Calculated properties

TASK gives a Si vacancy near the interface of SiO2 on Si0.75Ge0.25(110) strained to Si (8.7 Å into the Si0.75Ge0.25 from interface 1, at a site bonded to 3 Ge + 1 Si) (remark: one site in one model; the same calculation in HSE06 missed its lab check) an E(0/-1) − EV, with EV of Si0.75Ge0.25 of 0.44 eV and an E(-1/-2) − EV, with EV of Si0.75Ge0.25 of 0.76 eV.